{"formula": "monoclinic Dy5AsSe5", "sg": "#12", "xc": "isotropic Eliashberg theory in r²SCAN", "superconducting temperature by isotropic Eliashberg theory in r2SCAN [K]": 0.0}
{"formula": "tetragonal Cu2SiTe3(101) surface", "sg": "#136", "xc": "r2SCAN", "surface energy [J/m2]": 0.28}
{"formula": "rhombohedral Ti4VC5", "sg": "#166", "xc": "r2SCAN", "magnetic moment [μB/atom]": 0.00}
{"formula": "monoclinic YNb5C6", "sg": "#12", "xc": "PBEsol", "formation energy [eV/atom]": -0.56}
{"formula": "rhombohedral NaSc3S4", "sg": "#166", "xc": "r²SCAN+rVV10, from the optical spectrum", "plasma energy of the free electrons [eV]": 3.27}
{"formula": "ZnBeSi2N4", "sg": "Pc", "xc": "HSE06", "formation energy [eV/atom]": -1.06}
{"formula": "rhombohedral Na9Li3Fe6(PO4)8", "sg": "#146", "xc": "r²SCAN+U", "density [g/cm³]": 2.93, "energy above competing phases [meV/atom]": 51}
{"formula": "double half-Heusler Ti2Ni2InSb", "xc": "HSE06", "theoretical band gap [eV]": 0.60}